First-principles data

[TASK] HfV₃Co₄Si₄ (Pm): N(E) within ~0.4 eV of E_F = 0.639 states/eV per atom